Calculated properties

platinum selenide Pt₃Se₄ in R3̄m, rhombohedral; r²SCAN+rVV10; CIE 1976 lightness 81; redness (a*) 0.00; b* 0.00; CIELAB chroma C* 0.00
A15 Nb₃Au; r2SCAN meta-GGA; CIE 1976 lightness 84; redness (a*) 0.00; b* 0.00; CIELAB chroma C* 0.00
YMn₂Si₂C in P4/mmm, tetragonal; r2SCAN meta-GGA; CIE 1976 lightness 75; redness (a*) 2; b* 2; CIELAB chroma C* 3
rhodium molybdenum oxide Rh₂MoO₆ in P4₂/mnm, tetragonal; r2SCAN meta-GGA; CIE 1976 lightness 70; redness (a*) 5; b* 13; CIELAB chroma C* 14
La₈Sb₃PTe₄ in R3̄m, rhombohedral; r²SCAN+rVV10; CIE 1976 lightness 61; redness (a*) -1; b* -3; CIELAB chroma C* 4
BaMn₂Ga₉ intermetallic in P6/mmm, hexagonal; r2SCAN meta-GGA; CIE 1976 lightness 80; redness (a*) -1; b* 0.00; CIELAB chroma C* 1
HoCoSi2 in Cmcm; r2SCAN meta-GGA; CIE 1976 lightness 69; redness (a*) 2; b* 0.00; CIELAB chroma C* 2
calcium palladium germanide CaPd₂Ge in Pnma, orthorhombic; r2SCAN meta-GGA; CIE 1976 lightness 76; redness (a*) -3; b* 4; CIELAB chroma C* 5
zirconium rhodium germanide Zr₂Rh₃Ge in P6₃/mmc, hexagonal; r2SCAN meta-GGA; CIE 1976 lightness 82; redness (a*) 0.00; b* 4; CIELAB chroma C* 4
Ca₂YMg₅ intermetallic in I4/mmm, tetragonal; r2SCAN meta-GGA; CIE 1976 lightness 83; redness (a*) 1; b* 4; CIELAB chroma C* 5
TiIrPt₂ intermetallic in P4/mmm, tetragonal; r2SCAN meta-GGA; CIE 1976 lightness 84; redness (a*) 1; b* -3; CIELAB chroma C* 3
Mg₈Zn₂Ga₃ intermetallic in Cmmm, orthorhombic; r2SCAN meta-GGA; CIE 1976 lightness 87; redness (a*) 4; b* -1; CIELAB chroma C* 4